Computed values

Q: What does LDA give for ZrRh (Pnma)?
A: The computed electronic band gap is 0.00 eV.
In the lab, ZrRh (phase not stated) shows a band gap of 0 eV (a metal, no gap).

Q: What does rev-vdW-DF2 give for Sn2TiSe6 (C2/m)?
A: The E_form is -0.54 eV per atom.

Task: estimate the r²SCAN result for TiSb2 (P4/nmm).
Answer: electronic DOS in a window of about ±0.2 eV centered on the Fermi energy 0.469 states/eV per atom, orientationally averaged unscreened plasma frequency 3.414 eV, Drude plasma frequency for light polarized in the basal plane 4.057 eV, intraband plasma frequency ω_p (E ∥ c) 1.435 eV, orientation-averaged ρλ product 21.50 10⁻¹⁶ Ω m² and basal-plane ρλ 15.32 10⁻¹⁶ Ω m²

Q: What does SG4 give for K2InF5 (P4/mmm)?
A: The average volume per atom is 20.3 A^3/atom.

Task: estimate the HSE06+D3 result for TeSe2 (C2) (uniaxial strain ε = -1.6% along [010]) (remark: without LO-TO splitting).
Answer: highest Γ-point phonon frequency 237 cm⁻¹

Q: What does LDA give for BeCd2SeTe2 (P3m1)?
A: The bulk elastic modulus is 50 GPa.

Q: What does r2SCAN+D3(BJ) give for ordered Zr0.5Ti0.5Se2Br2 (C2)?
A: The lowest optical phonon frequency at Γ (imaginary shown as negative) is 56.40 cm⁻¹.

Q: What does rev-vdW-DF2 give for ZrSnS4 (P3m1) ((2,2) superlattice)?
A: The average volume per atom is 22.9 A^3/atom.

Task: estimate the HSEsol result for CaZn3Al4 (P4/mmm).
Answer: computed electronic band gap 0.00 eV

Task: estimate the r²SCAN result for Na3BaCa2P2Sb (Amm2).
Answer: directional harmonic mean hole mass ⟨1/m_h*⟩⁻¹ 0.451 m_e, ω_max(Γ) of the simulation cell 243.2 cm⁻¹ and mixing enthalpy with respect to P-62m Na3Ba3P2Sb and P-62m Na3Ca3P2Sb 12.14 meV per atom

Task: estimate the MACE-MPA-0 (machine-learned potential) result for Rb2LiBi (Cmcm).
Answer: bulk elastic modulus 12 GPa

Task: estimate the r2SCAN-L result for HfAu2In (P4/mmm).
Answer: electronic DOS in a window of about ±0.2 eV centered on the Fermi energy 0.653 states/eV per atom and ⟨v_F⟩ 4.973 10⁵ m/s